## Na4Ce3NpS8 [R-3m, #166]
r2SCAN results
volume: 25 Å³ per atom

## TaWMo [Fmm2, #42]
r2SCAN results
volume: 16 Å³ per atom

## Ba14Ir3Au6 [P3m1]
r2SCAN results
volume: 39 Å³ per atom

## TaFeIrAl [F-43m, #216]
r2SCAN results
volume: 14 Å³ per atom